Simulation summary

1. CuBaPS<sub>4</sub> [I-4, no. 82], +1.5% (001) biaxial strain: LDA theoretical band gap 2.13 eV
2. WTa<sub>3</sub>S<sub>6</sub> [R3, no. 146], uniaxial strain ε = +2.4% along [11-20]: PET-MAD-S 1.6 (machine-learned potential) energy relative to the unstrained cell 3.217 meV/atom, uniaxial stress, positive in tension 2.236 GPa